DFT results

With r²SCAN on HSE06 geometries, we obtain for C replacing O complexed with S replacing O (C_O–S_O) in monoclinic gallium sesquioxide (charge +1, spin 1/2, on the O site with 3 Ga at a mean 1.91 Å and the O site with 3 Ga at a mean 1.91 Å, about C1 symmetry, nucleus: S with 1 C at 1.75 Å and 2 Ga at 2.23 to 2.35 Å, part of the defect, 1.75 Å from the atom with the most spin) (remark: this charge is never the stable one; the isotropic part lacks core polarization) an isotropic ³³S hyperfine coupling a of 6.43 MHz and an axial ³³S hyperfine coupling b (A∥ = a + 2b) of 10.5 MHz.

Calculations on N replacing O complexed with S replacing O (N_O–S_O) in wurtzite zinc monoxide (charge 0, spin 1/2, about Cs symmetry, nucleus: S with 4 Zn at 2.25 to 2.29 Å, part of the defect, 3.15 Å from the atom with the most spin) with r²SCAN on HSE06 geometries (remark: the isotropic part lacks core polarization) yield an isotropic ³³S hyperfine coupling a of 22.4 MHz and an axial ³³S hyperfine coupling b (A∥ = a + 2b) of 12.4 MHz.

With HSE06, we obtain for S replacing O complexed with Sc replacing Hf (S_O–Sc_Hf) in monoclinic hafnium(IV) oxide (charge 0, spin 1/2, on the O site with 3 Hf at a mean 2.08 Å, about C1 symmetry, nucleus: S with 2 O at 2.35 to 2.62 Å, 1 Sc at 2.41 Å and 3 Hf at 2.44 to 2.85 Å, part of the defect and with the most spin) (remark: this charge is never the stable one; the isotropic part lacks core polarization) an isotropic ³³S hyperfine coupling a of 34.6 MHz and an axial ³³S hyperfine coupling b (A∥ = a + 2b) of 58.0 MHz.

Calculations on S on N's site next to Ti on Al's site in wurtzite AlN [P63mc] (charge +1, spin 1/2, about Cs symmetry, nucleus: S with 3 Al at 2.21 Å and 1 Ti at 2.36 Å, part of the defect, 2.36 Å from the atom with the most spin) with HSE06 (remark: the isotropic part lacks core polarization) yield an isotropic ³³S hyperfine coupling a of -8.37 MHz and an axial ³³S hyperfine coupling b (A∥ = a + 2b) of -0.64 MHz.

Calculations on Mn replacing Ga complexed with S replacing N (Mn_Ga–S_N) in alpha-gallium mononitride (charge +1, spin 2, about Cs symmetry, nucleus: S with 3 Ga at 2.24 to 2.26 Å and 1 Mn at 2.34 Å, part of the defect, 2.34 Å from the atom with the most spin) with PBEsol on HSE06 geometries (remark: the isotropic part lacks core polarization) yield an isotropic ³³S hyperfine coupling a of 13.1 MHz and an axial ³³S hyperfine coupling b (A∥ = a + 2b) of 1.34 MHz.

Calculations on S replacing C complexed with an O interstitial (S_C–Oᵢ) in 4H-carborundum [P6₃mc, hexagonal] (4H polytype, charge +1, spin 1/2, on the quasi-cubic site of C, about C1 symmetry, nucleus: S with 4 Si at 2.17 to 2.30 Å, part of the defect, 5.59 Å from the atom with the most spin) with DD-PBE0 on HSE06 geometries (remark: this charge is never the stable one; the isotropic part lacks core polarization) yield an isotropic ³³S hyperfine coupling a of 0.61 MHz and an axial ³³S hyperfine coupling b (A∥ = a + 2b) of 0.15 MHz.

Calculations on Ga at a substitutional site complexed with S at a substitutional site (Ga_Ge–S_Ge) in diamond-cubic germanium (at the measured lattice, charge 0, spin 1/2, about C3v symmetry, nucleus: S with 3 Ge at 2.48 to 2.49 Å and 1 Ga at 2.52 Å, part of the defect, 2.48 Å from the atom with the most spin) with PBEsol on HSE06 geometries (remark: the cell is far too small for this state; sensitive to the k-mesh; the isotropic part lacks core polarization) yield an isotropic ³³S hyperfine coupling a of 154 MHz and an axial ³³S hyperfine coupling b (A∥ = a + 2b) of 2.24 MHz.